Computed values

Task: estimate the HSE12s result for V substituting for Pd in PdAl (P213) (12.5% V).
Answer: density of states within about 0.4 eV of the Fermi level 0.222 states/eV per atom, spin polarisation near the Fermi level 13.37 %, net spin moment of the cell 3.691 μB and largest spin moment on one atom 2.745 μB

Q: What does DFT (r2SCAN) give for Bi2SnO5 (Cmc21) (remark: doubtful)?
A: The hole mass (harmonic mean over directions) is 3.867 m_e.

Task: estimate the DFT-PBEsol result for a (0001)-oriented Mg2PtAl surface (No. 194) (12.9 Å thick film).
Answer: density of states within about 0.2 eV of the Fermi level 0.313 states/eV per atom

Task: estimate the PBEsol+DMFT result for rutile RuO2.
Answer: largest lasting moment of a d shell in the paramagnet 0.668 μB, largest instantaneous moment of a d shell 1.668 μB and mass enhancement of the quasiparticles 1.686

Q: What does MACE-MPA-0 (machine-learned potential) give for a (11-20)-oriented Ti4C3O surface (No. 166) (6.1 Å thick film)?
A: The surface energy is 3.15 J/m².

Task: estimate the HISS result for RbGaBr6 (No. 1).
Answer: calculated widest gap near the Fermi level 3.971 eV and calculated gap between filled and empty levels 3.971 eV

Task: estimate the rev-vdW-DF2 result for the H_i× defect in PbSnSTe (No. 2) (relative to the pure elements, supercell of 32 atoms) (remark: doubtful: it includes the strain energy of another functional's geometry).
Answer: formation energy 1.10 eV

Q: What does DFT (r2SCAN) give for Sb substituting for Se in Pb3S2Se (C2/c) (1 in 6) (remark: doubtful)?
A: The substitution energy is 1.95 eV.

Q: What does DFT (r2SCAN) give for Y2ZnMnO6 (No. 12)?
A: The calculated widest gap near the Fermi level is 2.494 eV and the calculated gap between filled and empty levels is 2.494 eV.

Q: What does DFT (r2SCAN) give for the Vac_O× defect (site 2 of 2) in SrCaTi2O6 (No. 121) (simulation box of 40 atoms)?
A: The mean outward shift of the defect site's first shell of neighbours is 0.084 Å and the largest shift of a host atom is 0.104 Å.

Q: What does DFT-PBEsol give for AuB (No. 69)?
A: The reflectance at 589 nm is 33.21 %, the refractive index at 589 nm is 1.710, the extinction coefficient at 589 nm is 1.702, the refractive index at 193 nm is 1.673 and the extinction coefficient at 193 nm is 1.789.

Q: What does vdW-DF3-opt2 give for ScPt2Sn (P63/mmc)?
A: The density of states within about 0.4 eV of the Fermi level is 0.428 states/eV per atom.